- Cd₂BaLi₂SiGe (C2/m): PBEsol volume per atom 21.7 Å³ per atom
- RbNbI2Cl4 (P-1): r2SCAN volume per atom 34.2 Å³ per atom
- Cd₃MgTe₄ (Cm), (010) surface plane, 6.9 Å thin film: PBEsol VBM depth below vacuum 5.56 eV
- Pt₃Sc₂Ca (P4/mmm), (110) surface plane, 9.2 Å thin film: HSE06 (remark: doubtful: it includes the strain energy of another functional's geometry) E_surf 1.05 J/m^2
- IrNbMg₂ (F-43m), (110) surface plane, 9.0 Å thin film: HSE06 WF 4.11 eV
- AlGaNiRu (Pmmm): r2SCAN+rVV10 formation enthalpy -0.60 eV atom⁻¹
- Al₂Sc₃YN₆ (P2/m), neutral Al vacancy, 24 atoms per supercell: r2SCAN (remark: doubtful) net magnetic moment of the simulation cell (spin only) 2.938 Bohr magnetons
- BiCuBaTe₃ (P2₁/m), (010) surface plane, 4.4 Å thin film: HSE06 VBM depth below vacuum 4.82 eV
- AuPt₂ (I4/mmm), (110) surface plane, 4.0 Å thin film: HSE06 calculated Eg 0.00 eV
- KAsSe₂ (Cc), Cl on the Se site (site 2 of 4), substituted fraction x = 1/16: r2SCAN net magnetic moment of the simulation cell (spin only) 1.002 Bohr magnetons, maximum spin magnetic moment on a single atom 0.312 Bohr magnetons
- Fe₃Sr₂O₃S₂ (Pbam), neutral O vacancy (3-fold site), 40 atoms per supercell: HSE06 density of states within about 0.4 eV of the Fermi energy 0.022 states/eV per atom, spin polarization near the Fermi level -88.12 %, net magnetic moment of the simulation cell (spin only) 46 Bohr magnetons, maximum spin magnetic moment on a single atom 3.454 Bohr magnetons
- InAt₃ (C2/m), 2D slab, 2L: LDA electron affinity χ 4.80 eV
- SnAgPd₂ (P4/mmm), Cd on the Pd site (next to 8 Pd and 4 Sn), substituted fraction x = 1/16: PBEsol energy of substitution 0.60 eV
- Ni₃Rh (P6₃/mmc), (0001) surface plane, 8.2 Å thin film: r2SCAN WF 4.99 eV
- Pb5SnTe6 (C2/m), (010) surface, 13.6 Å film: r2SCAN electron affinity χ 3.74 eV
- GaNi₆Fe₅ (C2/m): HSE06 net spin moment 1.61 μ_B/atom
- Ta₃Si₅C₈ (Pm), neutral Ta vacancy (site 2 of 3), 32 atoms per supercell, pure elements as reference: r2SCAN+SOC (remark: doubtful: it includes the strain energy of another functional's geometry) defect formation energy 2.07 eV
- Hf₂Cr₂C₃ (P-1), Co on the Cr site, substituted fraction x = 1/10: MACE-MPA-0 (machine-learned potential) energy of substitution 0.56 eV
- Ga₃NiRh₂ (P4/mmm), neutral Ni vacancy, 24 atoms per supercell: HSE06 density of states within about 0.4 eV of the Fermi energy 0.279 states/eV per atom
- AlTe (C2/m), sheet, 2 layers: PET-OMat-S+D3(BJ) (machine-learned potential) cleavage energy Ecl 0.27 J/m^2
- Al₃Mn₂Si₂ (Cm), (010) surface plane, 6.0 Å thin film: r2SCAN (remark: doubtful) E_surf 1.45 J/m^2
- Nb7Ir6 (R-3m): PBEsol c33 469.2 GPa, c44 97.70 GPa, Poisson's ratio (Voigt–Reuss–Hill average) 0.295, speed of sound (longitudinal, polycrystalline) 5.568 km s⁻¹, vt (polycrystal) 3.002 km s⁻¹, θD^el 394.3 K
- MgSc5N6 (C2/m), (010) surface, 14.2 Å film: r2SCAN+rVV10 E_surf 3.08 J/m^2
- ZrS2IBr (P-1), sheet, 1 layer: r2SCAN+D3(BJ) electron affinity χ 4.54 eV